With r2SCAN, we obtain for Ta4CrMn (P4/mmm) a spin wave stiffness of 399 meV Å² and an exchange stiffness of 0.47 pJ/m.
Calculations on Cd on Ag's site in AgBO2 (Cc) (in equilibrium with the phases into which the crystal would decompose) with r2SCAN with HSE06 band edges yield a formation energy with Fermi level at valence band top (charge +1) of 0.63 eV.
Calculations on the 193Ir Mössbauer parameters of Mg2RhIr (Cm) with r2SCAN yield a quadrupole splitting (Ir) of -1.64 mm/s, a field gradient Vzz (Ir) of -10.5 ×10²¹ V/m² and a field gradient's asymmetry (Ir) of 0.25.
With HSE06, we obtain for the B vacancy in CaB2C2 (I4/mcm) (remark: further charges may be stable) a transition level above valence band (+3/+1) of 0.41 eV, a transition level below conduction band (+3/+1) of 0.58 eV, a transition level above valence band (+1/0) of 0.97 eV and a transition level below conduction band (+1/0) of 0.03 eV.
With r2SCAN with HSE06 band edges, we obtain for Pd at a substitutional site in Si (in the growth that favours it most) (remark: further charges may be stable) a formation energy with Fermi level at valence band top (charge 0) of 2.25 eV.
With r2SCAN + spin-orbit coupling, we obtain for EuAl2As2O7 (R32) an orbital moments (spins along c, Eu) of -0.008 μB and an orbital moments (spins along a, Eu) of -0.005 μB.
Calculations on Hf4IrSi (P4/mcc) with r2SCAN yield a quadrupole coupling size (Ir) of 575 MHz and a highest NQR line (Ir) of 287 MHz.
With r2SCAN with HSE06 band edges, we obtain for a Pd-on-Zn antisite in Sr2ZnPdO5 (Cmc2_1) a transition level above valence band (+1/0) of 1.39 eV and a transition level below conduction band (+1/0) of 0.53 eV.
Calculations on HfRhAuZn (I-4m2) with r2SCAN yield a field gradient Vzz (Hf) of -2.76 ×10²¹ V/m², a quadrupole coupling size (Hf) of 225 MHz and a highest NQR line (Hf) of 48.1 MHz.
Calculations on amorphous Ti0.8Er0.2O1.63N0.18 on monolayer MoS2 with r2SCAN (remark: a learned potential made the glass; this method failed its lab check) yield an insulator density of 4.482 g/cm³ and an insulator's optical permittivity of 4.925.
With r2SCAN + spin-orbit coupling, we obtain for Be2Si2As3P (C2) a undoped Seebeck coefficient (best conducting, 600 K) of -60 μV/K and a undoped Seebeck coefficient (best conducting, 900 K) of 9 μV/K.
With r2SCAN with HSE06 band edges, we obtain for Ho on the Te site in alpha-TeO2 (in the growth that favours it most) a formation energy with Fermi level at valence band top (charge +2) of 0.20 eV.
Calculations on conduction electrons in CaSc2S4 (Pnma) with HSE06 + spin-orbit coupling yield a highest power factor over relaxation time (with a coefficient of at least 100 microvolt per K, 300 K) of 4.2 ×10¹⁰ W/(m K² s).
With r2SCAN, we obtain for the 193Ir Mössbauer parameters of Y3MgIr2 (P4/mmm) a quadrupole splitting (Ir) of -0.78 mm/s, a field gradient Vzz (Ir) of -5.07 ×10²¹ V/m² and a field gradient's asymmetry (Ir) of 0.00.
Calculations on Rb2As3 (Fmmm) with HSE06 + spin-orbit coupling yield a undoped Seebeck coefficient with scattering by density of states (600 K) of 734 μV/K and a undoped Seebeck coefficient with scattering by density of states (900 K) of 502 μV/K.
With r2SCAN+U+rVV10, we obtain for Rb2CuHgBr6 (P2_1/c) a field gradient Vzz (Hg) of -40.0 ×10²¹ V/m², a field gradient's asymmetry (Hg) of 0.09, a quadrupole coupling size (Hg) of 375 MHz and a highest NQR line (Hg) of 188 MHz.